First-principles data

At the DFT (r2SCAN) level, a pair of substitutional titanium (replacing iridium) and interstitial carbon atoms in cubic Ir (#225) (108-site supercell, 2.14 Å apart, sharing 4 host neighbours, C beside 5 Ir) shows a shortest C-Ir distance of 1.98 Å.